First-principles data

SrMgInGe2 [I-4m2] by r2SCAN meta-GGA → plasma frequency 4.53 eV, rms Fermi velocity 7.96 ×10⁵ m/s, resistivity times mean free path 20.5 ×10⁻¹⁶ Ω m², lowest plasma frequency 3.05 eV, highest plasma frequency 6.56 eV, resistivity times mean free path along best axis 10.2 ×10⁻¹⁶ Ω m²